Calculations on orthorhombic InS (100) with a cubic Ir (110) overlayer with r2SCAN+rVV10 with HSE06 band edges (remark: this method failed a lab check: a barrier's change between two metals on one substrate) yield an n-type Schottky barrier height of 0.34 eV and a p-type Schottky barrier height of 1.55 eV.
With HSE06 + spin-orbit coupling, we obtain for an Al0.8125In0.1875As/In0.5Ga0.5As0.5625P0.4375 heterostructure on a (001) InP substrate a conduction band lineup (In0.5Ga0.5As0.5625P0.4375 measured from Al0.8125In0.1875As) of -0.543 eV, a valence band lineup (Al0.8125In0.1875As measured from In0.5Ga0.5As0.5625P0.4375) of -0.227 eV, a calculated energy gap of Al0.8125In0.1875As of 1.753 eV and a calculated energy gap of In0.5Ga0.5As0.5625P0.4375 of 0.983 eV.
Calculations on the TiSi2 (010) [Cmcm]/cubic MgAl2O4 (100) interface with r2SCAN+rVV10 yield a shortest film–substrate distance of 1.90 angstrom.
With r²SCAN, we obtain for AlAs (001) covered by ZrRh3 an interfacial energy of 0.34 J/m^2.
Calculations on R-3c Ti2O3(01-12) on P4/nmm WO3(001) with r2SCAN+rVV10 with HSE06 band edges (remark: this method failed a lab check: a barrier's change between two metals on one substrate) yield an n-type Schottky barrier height of -0.99 eV and a p-type Schottky barrier height of 2.65 eV.
With r²SCAN, we obtain for GaN (10-10) covered by Ta5B6 an interfacial energy of 2.12 J/m^2.
With r2SCAN+rVV10, we obtain for the cubic Si (100)/cubic HfO2 (110) interface a W_sep of 1.70 J/m^2, a shortest film–substrate distance of 1.66 angstrom and an interface dipole of 2.13 eV.
Calculations on cubic ScN (100) with a cubic LaBi (100) overlayer with r2SCAN+rVV10 with HSE06 band edges (remark: this method failed a lab check: a barrier's change between two metals on one substrate) yield an n-type Schottky barrier height of 0.11 eV and a p-type Schottky barrier height of 0.82 eV.
Calculations on an IrZr gate on amorphous ZrO2 with r2SCAN with HSE06 band edges (remark: a learned potential made the glass; doubtful) yield a p-type Schottky barrier height of 4.053 eV.
Calculations on Pd on 6H-SiC(0001) with r2SCAN with HSE06 band edges (remark: this method failed its lab check) yield an n-type Schottky barrier height of 1.50 eV and a p-type Schottky barrier height of 1.41 eV. In the lab, Pd on SiC (6H) shows a Schottky barrier for electrons of 1.62 eV ((000-1) face, 300 K, n-type, C face, I-V).
With r²SCAN, we obtain for CoSi on Si(111), with segregated Ga an interfacial energy of 1.47 J/m^2.
With r2SCAN+rVV10, we obtain for the monoclinic La2Si2O7 (011)/tetragonal SnO (001) interface a W_sep of 0.31 J/m^2, a shortest film–substrate distance of 3.41 angstrom and an interface dipole of -0.67 eV.
Calculations on I4/mmm Gd2BiO2(001) on P63/mmc MoS2(0001) with r2SCAN+rVV10 (remark: this method failed a lab check: work of separation) yield a W_sep of 1.84 J/m^2.
Calculations on the HfNI/HgI2 vdW heterojunction with r2SCAN+rVV10 with HSE06 band edges yield a conduction band lineup (HfNI measured from HgI2) of 0.052 eV.
Calculations on P4/nmm InBi(001) on I41/amd LuVO4(110) with r2SCAN+rVV10 yield a shortest film–substrate distance of 2.90 angstrom and an interface dipole of -0.62 eV.
Calculations on the cubic CoSi (100)/cubic PbSe (100) interface with r2SCAN+rVV10 (remark: this method failed a lab check: work of separation) yield a W_sep of 1.39 J/m^2.